Calculated properties

DFT-PBEsol predicts that monoclinic ordered Hf1.5Zr0.5C [Pm, no. 6] has a density of states within about 0.4 eV of the Fermi energy of 0.531 states/eV per atom and a relative energy E_rel (reference: R-3m ordering) of 0.061 meV per atom. DFT-r2SCAN predicts that MgZr3Ir2NiIn2 [Amm2] has a formation enthalpy of -0.65 eV/atom. DFT-r2SCAN gives half-Heusler IrZrAs [F-43m, no. 216] a cell volume per atom of 19.1 Å³/atom. DFT-PBEsol predicts that tetragonal Ga4Sc2Er [I4/mmm, no. 139] has a maximum local spin moment of 2.509 Bohr magnetons. SevenNet-l3i5 (machine-learned potential) predicts that Sr2TaNbO7 [Amm2] has a cell volume per atom of 14.5 Å³/atom. When GeInSbTe4 (trigonal) is measured, the density is 6.4722 g/cm³ (X-ray density from lattice parameters). r2SCAN+rVV10 gives monoclinic GeInSbTe4 [Cm, no. 8] a ρ of 6.311 g/cm³, an average distance from each atom to its closest neighbor of 2.919 Å, a lattice parameter a of 28.25 Å, a unit-cell parameter b of 4.206 Å, a c of 7.289 Å and a conventional unit cell angle β of 95.16 degrees. MGGAC predicts that tetragonal NiPt2CoFe2 [P4mm, no. 99] has a density of states within about 0.2 eV of the Fermi energy of 0.708 states/eV per atom, a degree of spin polarisation around EF of -61.23 % and a maximum local spin moment of 3.250 Bohr magnetons. r2SCAN+rVV10 predicts that trigonal NbTa2SiC4 [P3m1, no. 156] has a density of states within about 0.2 eV of the Fermi energy of 0.314 states/eV per atom. GFN1-xTB (tight binding) gives tetragonal ordered Hf0.2Ti0.8N [I4/mmm, no. 139] a cell volume per atom of 9.4 Å³/atom. DFT-PBEsol gives CoIr3 [Pm-3m] a density of states within about 0.2 eV of the Fermi energy of 1.407 states/eV per atom, an average Fermi velocity of 4.040 10⁵ m/s, a G_VRH of 210.9 GPa, a VRH Young's modulus of 529.7 GPa, a c11 of 579.1 GPa and a c12 of 251.8 GPa. r2SCAN+SOC gives NpCo2Si2 [I4/mmm] (remark: not the ground state) a magnetic moment per atom of 0.74 Bohr magnetons per atom. DFT-HSE06 predicts that CdLa2MnO6 [R3] (R3 order with 43% unlike pairs) has a formation enthalpy of -2.45 eV/atom. DFT-PBEsol predicts that rhombohedral GeRhF6 [R-3, no. 148] has a cell volume per atom of 12.4 Å³/atom. DFT-HSE06 gives PbZrSe3 [Pnma] a theoretical bandgap energy of 1.60 eV. LAK gives monoclinic NbVO4 [C2/c, no. 15] (remark: doubtful: it includes the strain energy of another functional's geometry) a formation enthalpy of -2.77 eV/atom. PET-OMat-S (machine-learned potential) gives trigonal Hg4Cd2S3Se3 [P3m1, no. 156] (under biaxial strain of +3.6% in the (0001) plane, other dimensions fixed) an E(ε) − E(0) of 22.08 meV per atom and a half-trace of the in-plane stress tensor (compression negative) of 3.156 GPa.